Q: What does transition-state theory on optB88-vdW//r²SCAN+rVV10 give for the reaction Co(CO)3(NO) → Co(CO)3* + NO* at a full inhibitor layer of aniline (bound by aniline → C6H6N* + ½ H2; 5.4 per nm²), less one molecule per cell, on Cu(111) (clean surface) (surface cell area 1.48 nm², p = 10 Pa) (remark: not checked against measurements; from a constrained structure, not a true saddle; the top may be a constrained point on the way into the layer; with estimated vibrations)?
A: The log k (base 10, k in s⁻¹) for the surface reaction from the adsorbed state at 250 °C is -4.6.

Task: estimate the transition-state theory on r²SCAN+rVV10 (no better than guessing on published processes) result for the initial uptake of SiH3Cl with no inhibitor on Si0.5Ge0.5(100)-(2×1), with one H on each dimer atom versus amorphous SiO2 with 4.1 OH per nm² (precursor at 10 Pa) (remark: this method missed its lab check on sticking probabilities; first steps on ideal surfaces, not a film's selectivity; one patch of a glass that a learned potential made; the slab has a lower form; this approach missed its lab check on selectivity).
Answer: lg(uptake rate on H-terminated SiGe / uptake rate on SiO2) at 400 °C -5.9, lg(uptake rate on H-terminated SiGe / uptake rate on SiO2) at 500 °C -4.9 and lg(uptake rate on H-terminated SiGe / uptake rate on SiO2) at 600 °C -4.2

Q: What does RPBE//r²SCAN+rVV10 give for the reaction 4 PC8H18O3* → P2C16H34O5* + PC8H19O3* + PC8H17O3* + H2O* at a full inhibitor layer of octylphosphonic acid (bound by OctPO3H2 → PC8H18O3* + ½ H2; 5.0 per nm²) on clean TiN(100) (supercell area of 1.78 nm²) (remark: r2SCAN+rVV10 missed its lab check on layers' densities and losses; other bonds change too; the products may lie far above their lowest places)?
A: The heat of reaction at the DFT energy level (ΔE), to adsorbed products is 1.10 eV.

Q: What does transition-state theory on HSE06-D3(BJ)//r²SCAN+rVV10 give for HfCl4 adsorbed on a full inhibitor layer of 1,2-ethanedithiol (bound by ethanedithiol + OH* → C2H5S2* + H2O; 3.3 per nm²), less one molecule per cell, on amorphous HfO2 film surface with an areal OH density of 6.7/nm² (surface cell area 1.19 nm², p = 10 Pa) (remark: not checked against measurements; one patch of a glass that a learned potential made; with estimated vibrations)?
A: The log10 of the equilibrium site occupancy (fraction of sites) by the intact molecule at 250 °C, neglecting reactions is 0.0.

Task: estimate the transition-state theory on optB88-vdW//r²SCAN+rVV10 result for the reaction Mo(CO)6 → Mo(CO)5* + CO on α-cristobalite SiO2(101) with 4.9 OCH3 per nm² (1.63 nm² cell, gas at 10 Pa) (remark: r2SCAN+rVV10 missed its lab check on sticking probabilities; a lower, reacted state exists).
Answer: log10 of the net rate per site in s⁻¹ at 150 °C, ignoring competing reactions -9.4, log10 of the net rate per site in s⁻¹ at 250 °C, ignoring competing reactions -7.6, log10 of the net rate per site in s⁻¹ at 350 °C, ignoring competing reactions -6.4 and log10 of the net rate per site in s⁻¹ at 450 °C, ignoring competing reactions -5.6

Q: What does transition-state theory on rev-vdW-DF2//r²SCAN+rVV10 give for the reaction HfCl4 → HfCl3* + Cl* at a full inhibitor layer of butylphosphonic acid (bound by BuPO3H2 → PC4H10O3* + ½ H2; 5.7 per nm²), less one molecule per cell, on Ru(0001) (clean surface) (surface cell area 1.57 nm², p = 10 Pa) (remark: not checked against measurements; from a constrained structure, not a true saddle; the inhibitors move aside, over an unknown barrier; the reference layer relaxed to a lower form; the top may be a constrained point on the way into the layer; with estimated vibrations)?
A: The log10 of the net rate per site in s⁻¹ at 150 °C, ignoring competing reactions is -19.6, the log10 of the net rate per site in s⁻¹ at 250 °C, ignoring competing reactions is -15.9 and the log10 of the net rate per site in s⁻¹ at 350 °C, ignoring competing reactions is -13.4.

Q: What does r²SCAN+rVV10 give for the reaction Ru(tmm)(CO)3 → C7H5O3Ru* + H* (by C-H scission; Ru(tmm)(CO)3 = tricarbonyl(trimethylenemethane)ruthenium) at a full inhibitor layer of aniline (bound by aniline → C6H6N* + ½ H2; 2.7 per nm²), less one molecule per cell, on bare W(110) (1.48 nm² cell)?
A: The q_Bader of the reacting C atom at the transition state is -0.62 e and the q_Bader of the reacting H atom at the transition state is -0.23 e.

Q: What does rev-vdW-DF2//r²SCAN+rVV10 give for the reaction O-[C3H9Si]* + Hf(NMe2)4 → O-Hf(NMe2)3* + [C3H9Si]NMe2 (Hf(NMe2)4 = tetrakis(dimethylamido)hafnium) at a full inhibitor layer of (dimethylamino)trimethylsilane (bound by SiMe3(NMe2) + H* → SiC3H9* + C2H7N; 2.8 per nm²) on hydroxylated wurtzite ZnO(0001), with 5.6 bridging OH per nm² (1.44 nm² cell) (remark: not checked against measurements; a higher saddle may lie on the way; from a constrained structure, not a true saddle; the polar slab has an unscreened field)?
A: The ETS relative to the separated reactants is 2.82 eV and the transition-state energy relative to the adsorbed state is 3.32 eV.

Q: What does transition-state theory on r²SCAN+rVV10 give for the reaction Hf(NMe2)4 → Hf(NMe2)3* + NMe2* (Hf(NMe2)4 = tetrakis(dimethylamido)hafnium) at a full inhibitor layer of butylphosphonic acid (bound by BuPO3H2 → PC4H10O3* + ½ H2; 5.4 per nm²), less one molecule per cell, on Co(0001) (clean surface) (surface cell area 1.47 nm², p = 10 Pa) (remark: not checked against measurements; a structure isn't fully relaxed; from a constrained structure, not a true saddle; the final products' energy is unknown; the inhibitors move aside, over an unknown barrier; with estimated vibrations)?
A: The log10 of the net rate per site in s⁻¹ at 150 °C, ignoring competing reactions is -57.9, the log10 of the net rate per site in s⁻¹ at 250 °C, ignoring competing reactions is -47.8 and the log10 of the net rate per site in s⁻¹ at 350 °C, ignoring competing reactions is -41.0.

Q: What does transition-state theory on r²SCAN+rVV10 give for H2 adsorbed on a full inhibitor layer of benzenethiol (bound by PhSH → C6H5S* + ½ H2; 2.0 per nm²) on Mo(110) (clean surface) (supercell area of 1.54 nm²) (remark: this method missed its lab check on layers' densities and losses; includes a rearrangement of the surface)?
A: The Arrhenius desorption activation energy of the intact molecule at 250 °C is 0.22 eV, the log10 of the desorption prefactor of the molecularly adsorbed species in s⁻¹ at 250 °C is 15.0, the log10(k_des/s⁻¹) for molecular desorption at 150 °C is 12.4 and the log10(k_des/s⁻¹) for molecular desorption at 250 °C is 12.9.

Task: estimate the transition-state theory on optB88-vdW//r²SCAN+rVV10 result for the reaction Si-H* + Ru(tmm)(CO)3 → Si-Ru(CO)3(tmm·H)* (Ru(tmm)(CO)3 = tricarbonyl(trimethylenemethane)ruthenium) at a full inhibitor layer of (dimethylamino)trimethylsilane (bound by SiMe3(NMe2) + H* → SiC3H9* + C2H7N; 3.4 per nm²), less one molecule per cell, on Si(100)-(2×1), with one OH and one H on each dimer, and every OH on the same side of the row (1.18 nm² cell, gas at 10 Pa) (remark: not checked against measurements; its electronic state is in doubt; the product can fall back, so it assumes a further step that takes 1 s; with estimated vibrations).
Answer: log10 of the net rate per site in s⁻¹ at 150 °C, ignoring competing reactions -26.0, log10 of the net rate per site in s⁻¹ at 250 °C, ignoring competing reactions -23.8 and log10 of the net rate per site in s⁻¹ at 350 °C, ignoring competing reactions -22.3

Task: estimate the HSE06-D3(BJ)//r²SCAN+rVV10 result for an inhibitor layer of butanethiol (bound by BuSH → C4H9S* + H*, opening a bond of the surface) on Si0.5Ge0.5(100) with Si–Ge dimers each carrying OH on the Si and H on the Ge, the OH alternating sides along the row (supercell area of 1.22 nm²) (remark: r2SCAN+rVV10 missed its lab check on layers' densities and losses; this layer may not form).
Answer: reaction energy per added molecule from 0 to 0.8 per nm² -0.98 eV

Task: estimate the HSE06-D3(BJ)//r²SCAN+rVV10 result for the reaction Ru(PhEt)* + H2 → RuH(PhEt·H)* on amorphous WO3 with 4.1 OH per nm² (a model of tungsten's native oxide), carrying the product of Ru(PhEt)(Et-chd) → Ru(PhEt)* + Et-chd (supercell area of 1.46 nm²) (remark: not checked against measurements; its electronic state is in doubt; one patch of a glass that a learned potential made; the precursor's own reaction is doubtful).
Answer: reaction energy from the separated reactants to the adsorbed products 0.19 eV

Q: What does transition-state theory on r²SCAN+rVV10 give for tricarbonyl(cycloheptatriene)molybdenum adsorbed on wurtzite-type CoO(0001) surface with a bridging OH coverage of 5.7 nm⁻² (model of the native oxide of Co) (surface cell area 1.40 nm², p = 10 Pa) (remark: not checked against measurements; includes a rearrangement of the surface; the adsorbed molecule has a nearly broken bond)?
A: The log10 of the equilibrium site occupancy (fraction of sites) by the intact molecule at 250 °C, neglecting reactions is -1.5.

Q: What does ωB97M-V//r²SCAN+rVV10 give for the reaction O-H* + Mo(MeCp)(CO)2(NO) → O-Mo(CO)2(NO)* + MeCpH (Mo(MeCp)(CO)2(NO) = dicarbonyl(methylcyclopentadienyl)(nitrosyl)molybdenum) on amorphous Ta2O5 film surface with an areal OH density of 4.7/nm² (supercell area of 1.27 nm²) (remark: not checked against measurements; one patch of a glass that a learned potential made; the slab has a lower form)?
A: The ΔEr for non-interacting reactants going to non-interacting products is -0.32 eV and the overall energy change from isolated reactants to isolated products (with annealing of the surface) is -0.67 eV.

Q: What does optB88-vdW//r²SCAN+rVV10 give for the reaction Ru(EtCp)2 → C14H17Ru* + H* (by C-H scission; Ru(EtCp)2 = bis(ethylcyclopentadienyl)ruthenium) at a full inhibitor layer of aniline (bound by aniline → C6H6N* + ½ H2; 4.3 per nm²), less one molecule per cell, on clean NiAl(110) (supercell area of 0.92 nm²) (remark: not checked against measurements; crowded by its periodic images)?
A: The transition-state energy relative to the adsorbed state is 2.01 eV.